In4Te3S, sheet; HSE06 (remark: doubtful: it includes the strain energy of another functional's geometry); mixing energy relative to isostructural InS and InTe sheets 8.816 meV atom⁻¹